| formula | space group | system | functional | Bader charge of one O atom 4.7 Å from the defect center [e] | Bader charge of one O atom 5.1 Å from the defect center [e] | Bader charge of one Hf atom 5.3 Å from the defect center [e] |
|---|---|---|---|---|---|---|
| monoclinic HfO2 | P21/c | Lu on Hf's site next to a vacancy of O, charge +1, on the O site with 3 Hf at 2.04 to 2.14 Å | r²SCAN | -1.36 | -1.33 | 2.66 |